Calculations on the reaction Ta(C2H5)(CH3)3Cl* → Ta(CH3)3Cl* + C2H5* on Al-terminated Al3Ta(110) with optB88-vdW//rev-vdW-DF2 (remark: the same calculation in rev-vdW-DF2 missed its lab check) yield a transition-state energy relative to the adsorbed reactant of 0.34 eV. With RPBE//rev-vdW-DF2, we obtain for the reaction HCl* → Cl* + H* on Mo/N-terminated β-Mo2N(001) a transition-state energy relative to the adsorbed reactant of 0.05 eV and an E_a,app (from the gas-phase reactant) of 0.09 eV. Calculations on the reaction CH3CH2CH3* → CH3CH2CH2* + H* on Cu(111) with RPBE//rev-vdW-DF2 (remark: the reactant is unbound in this method, so this means little) yield a transition-state energy relative to the adsorbed reactant of 1.80 eV. Calculations on the loss of one H atom from adsorbed IrHF5 to the Ir(111) surface, leaving IrF5* and H* with RPBE//rev-vdW-DF2 yield a transition-state energy relative to the adsorbed reactant of 0.16 eV. Calculations on the decomposition of surface-bound SiH3N(CH3)2 to surface-bound N(CH3)2 and SiH3 on silicon-terminated NbSi2(10-12) with RPBE//rev-vdW-DF2 (remark: the saddle has no imaginary mode on a rigid slab; it probably has a faster way to split) yield a transition-state energy relative to the adsorbed reactant of 0.35 eV and an E_a,app (from the gas-phase reactant) of -0.21 eV. With RPBE//rev-vdW-DF2, we obtain for the loss of one H atom from adsorbed SiH(CH3)3 to the Ru(0001) surface, leaving Si(CH3)3* and H* (remark: it probably has a faster way to split; the saddle is mainly another motion than the bond's breaking; the reactant is unbound in this method, so this means little) a transition-state energy relative to the adsorbed reactant of 0.00 eV. Calculations on cleavage of hydrogen from surface-bound CH3CCHCCH2, with CH3CCHCCH and H both staying adsorbed, on NiSi2(111) terminated by silicon with r2SCAN+rVV10//rev-vdW-DF2 (remark: the same calculation in rev-vdW-DF2 missed its lab check) yield a transition-state energy relative to the adsorbed reactant of 1.46 eV. With rev-vdW-DF2, we obtain for the elementary step Al(CH2CHCH2)Cl* → Al(CH2CHCH2)* + Cl* at the Al/Rh-terminated (110) surface of RhAl (remark: this method missed its lab check) a transition-state energy relative to the adsorbed reactant of 0.56 eV.